Compound; Space group; Theory; Result
TiRhCrO6; P4_2nm; r2SCAN+U; "2p-projected electron count per O site in the occupied bands 4.8; barycentre of the filled part of the O 2p band referenced to the Fermi energy -3.70 eV"
Li6Po2Se; I4/mmm; r2SCAN shifted to the HSE06 gap; "energy at which direct absorption first reaches 1 per micrometre 2.90 eV; calculated absorption onset energy minus bandgap 0.10 eV; energy at which direct absorption first reaches 10 per micrometre 3.96 eV; direct contribution to the absorption coefficient at 589 nm 0.00 per μm; ideal solar cell efficiency for a 0.5 μm thick absorber with direct absorption only 5.5 %"
Pb6Sb2AsI3; C2/m; r2SCAN+rVV10; "mean Bader charge on lead atoms 0.69 e; mean Bader charge on antimony atoms -0.75 e; mean Bader charge on arsenic atoms -0.95 e; mean Bader charge on iodine atoms -0.57 e"
TiScN; Pnma; DFT-r2SCAN; "orbital-resolved DOS at EF for Sc 3d (eV⁻¹ per Sc atom) 0.47; orbital-resolved DOS at EF for Ti 3d (eV⁻¹ per Ti atom) 0.89; orbital-resolved DOS at EF for N 2p (eV⁻¹ per N atom) 0.061"
In2IrSm; Cmcm; DFT-r2SCAN; "Bader volume averaged over Sm sites 19.6 Å^3; Bader volume averaged over Ir sites 25.9 Å^3; Bader volume averaged over In sites 22.0 Å^3"
CaLa2Ni9; R3m; DFT-r2SCAN; enthalpy of formation -0.22 eV per atom
MnFeB; Cmcm; DFT-r2SCAN; "orbital-resolved DOS at EF for Mn 3d (eV⁻¹ per Mn atom) 0.62; orbital-resolved DOS at EF for Fe 3d (eV⁻¹ per Fe atom) 0.50; orbital-resolved DOS at EF for B 2p (eV⁻¹ per B atom) 0.094"
Y4BaSi3O13; P6_3; DFT-HSE06; "calculated direct band gap 6.24 eV; calculated band-gap energy (incl. SOC) 6.24 eV"
Pt3Li4Si; R32; DFT-r2SCAN; "Bader volume averaged over Li sites 3.5 Å^3; Bader volume averaged over Pt sites 30.1 Å^3; Bader volume averaged over Si sites 9.4 Å^3"
Zn3Cu2Pt; P-3m1; DFT-r2SCAN; "Drude plasma frequency 7.74 eV; root mean square (RMS) electron velocity on the Fermi surface 10.4 ×10⁵ m/s; product of electrical resistivity ρ and carrier mean free path λ 8.82 ×10⁻¹⁶ Ω m²; lowest free-carrier plasma energy 7.45 eV; ħω_p (max) 7.88 eV; resistivity–mean free path product along the best axis 8.50 ×10⁻¹⁶ Ω m²"
C11H19ClNNbOSi; P-1; r2SCAN+rVV10; "Bader volume averaged over N sites 16.6 Å^3; Bader volume averaged over H sites 7.0 Å^3; Bader volume averaged over Nb sites 12.0 Å^3; Bader volume averaged over Si sites 4.0 Å^3; Bader volume averaged over C sites 11.0 Å^3; Bader volume averaged over O sites 17.9 Å^3"
Ni(UO2)2(PO4)2·12H2O; P-1; r2SCAN+U+rVV10; bulk modulus B 32 GPa
C20H18FeO; P2_1; r2SCAN+rVV10; CBM effective mass 6.30 m_0
Ni3CuSe6; R3; DFT-r2SCAN; "ε2 at 0.5 eV excluding the intraband (Drude) term 127; ε2 at 0.75 eV excluding the intraband (Drude) term 70; ε2 at 1 eV excluding the intraband (Drude) term 41; ε2 at 1.25 eV excluding the intraband (Drude) term 30; ε2 at 1.5 eV excluding the intraband (Drude) term 24; ε2 at 2 eV excluding the intraband (Drude) term 21"
thulium nickelate (TmNiO3); P2_1/c; r2SCAN+U shifted to the HSE06 gap; "refractive index at 589 nm for light polarized nearly perpendicular to the ab plane 2.48; RI at 589 nm (along b) 2.55; principal refractive index at 589 nm (8° from a) 2.73"
NiMnSb4; P2/m; DFT-r2SCAN; "orbital-resolved DOS at EF for Mn 3d (eV⁻¹ per Mn atom) 0.44; orbital-resolved DOS at EF for Ni 3d (eV⁻¹ per Ni atom) 0.36; orbital-resolved DOS at EF for Sb 5s (eV⁻¹ per Sb atom) 0.040; orbital-resolved DOS at EF for Sb 5p (eV⁻¹ per Sb atom) 0.31"
BiSr4NTe; I4mm; DFT-HSE06; "calculated direct band gap 1.60 eV; calculated band-gap energy (incl. SOC) 0.94 eV; calculated minimum direct band gap with spin-orbit coupling 1.16 eV"
Y6Pt2In; Immm; DFT-r2SCAN; "orbital-resolved DOS at EF for Y 4d (eV⁻¹ per Y atom) 0.83; orbital-resolved DOS at EF for Pt 5d (eV⁻¹ per Pt atom) 0.099; orbital-resolved DOS at EF for In 5s (eV⁻¹ per In atom) 0.024; orbital-resolved DOS at EF for In 5p (eV⁻¹ per In atom) 0.25"
CdCu4Ho; F-43m; DFT-r2SCAN; enthalpy of formation -0.27 eV per atom
Se2F; P1; r2SCAN + SOC; r2SCAN-calculated gap including spin-orbit effects 1.22 eV
ZnPdMg; Imma; DFT-r2SCAN; "4d-projected electron count per Pd site in the occupied bands 9.6; barycentre of the filled part of the Pd 4d band referenced to the Fermi energy -3.31 eV; 3d-projected electron count per Zn site in the occupied bands 10; barycentre of the filled part of the Zn 3d band referenced to the Fermi energy -7.53 eV"
alpha-MoB2; P6/mmm; DFT-r2SCAN; "electric field gradient (EFG) Vzz at molybdenum nuclei 2.88 ×10²¹ V/m²; ηQ(Mo) 0.00; unsigned quadrupole coupling constant (QCC) of Mo 1.53 MHz; position of the highest-frequency peak in the molybdenum NQR spectrum 0.459 MHz; electric field gradient (EFG) Vzz at boron nuclei 0.38 ×10²¹ V/m²; ηQ(B) 0.00"
Ag6PdCa2; C2/m; DFT-r2SCAN; "unscreened free-carrier plasma energy ħω_p 5.49 eV; unscreened plasma energy (minimum over polarisation directions) 5.12 eV; lowest bulk plasmon energy 7.77 eV; −ε1/ε2 at 633 nm 1.8; fraction of incident sunlight absorbed by an opaque specimen 25 %; visible light transmission (VLT) through a 10 nm film 48 %"
Y4N2Te2S; C2/m; DFT-r2SCAN; "single-crystal elastic constant C11 92.6 GPa; single-crystal elastic constant C12 37.9 GPa; single-crystal elastic constant C13 26.3 GPa; single-crystal elastic constant C22 142 GPa; single-crystal elastic constant C23 33.2 GPa; single-crystal elastic constant C33 120 GPa"